Simulation summary

r2SCAN+rVV10 gives Ba$_4$Sb$_2$Te (I$\bar{4}$2d) a formation energy from the elements of -1.58 eV per atom.
r2SCAN+rVV10 predicts that TlPb$_2$O$_2$Br$_3$ (C2/m) has a formation energy from the elements of -1.02 eV per atom.
In experiments on PbO2 (tetragonal, P42/mnm), the formation enthalpy is -277 kJ/mol. HSE06+D3 predicts that PbO$_2$ (lead dioxide) (P4$_2$/nmc) has a formation energy from the elements of -0.76 eV per atom.
r2SCAN+U predicts that PbMnSbO6 (P312) has a formation energy from the elements of -1.57 eV per atom.
r2SCAN+rVV10 predicts that KPdGe (P4/nmm) has a formation energy from the elements of -0.36 eV per atom.
r2SCAN+rVV10 predicts that Ca4Rh3H12 (Im-3m) has a formation energy from the elements of -0.68 eV per atom.
r²SCAN predicts that Li2PdPb (F-43m) has a formation energy from the elements of -0.47 eV per atom.
rev-vdW-DF2 predicts that SrCd$_2$Br$_6$ (P$\bar{3}$1m) has a formation energy from the elements of -1.28 eV per atom.
r²SCAN gives NbCo$_2$Ni (P4/mmm) a formation energy from the elements of -0.10 eV per atom.
r²SCAN gives Cs6Gd4O9 (P-3m1) a formation energy from the elements of -2.46 eV per atom.
r²SCAN gives KBi$_2$CuS$_4$ (P2/m) a formation energy from the elements of -0.62 eV per atom.
PBE gives K$_4$NaAlO$_4$ (I$\bar{4}$) a formation energy from the elements of -1.65 eV per atom.
r²SCAN gives PdAl$_{12}$ (Cmmm) a formation energy from the elements of -0.12 eV per atom.
r²SCAN gives Co$_3$AlO$_6$ (R3) a formation energy from the elements of -1.80 eV per atom.
r²SCAN gives Mo$_5$Sn (P4/nmm) a formation energy from the elements of 0.10 eV per atom.
r²SCAN gives L21 Ru$_2$TiSi a formation energy from the elements of -0.97 eV per atom.
r²SCAN predicts that BaCuGe (Pnma) has a formation energy from the elements of -0.46 eV per atom.
r²SCAN predicts that spinel CdRh$_2$O$_4$ has a formation energy from the elements of -1.06 eV per atom.
PBEsol gives Lu2PdAg (Fm-3m) a formation energy from the elements of -0.61 eV per atom.
As measured, CaWO4 (I41/a) has a formation enthalpy of -392.5 kcal/mol (298 K). rev-vdW-DF2 gives CaWO4 (I41/a) a formation energy from the elements of -2.82 eV per atom.
r2SCAN+rVV10 predicts that LaRhP (I4$_1$md) has a formation energy from the elements of -1.40 eV per atom.
r²SCAN predicts that ordered Rb$_{0.8}$K$_{0.2}$F (I4/m) has a formation energy from the elements of -2.88 eV per atom.
r²SCAN gives ordered Hf$_{0.5}$Ti$_{0.5}$N (P6$_3$/mmc) a formation energy from the elements of -1.88 eV per atom.
r2SCAN+rVV10 predicts that Ba$_3$AsO (Cmcm) has a formation energy from the elements of -1.74 eV per atom.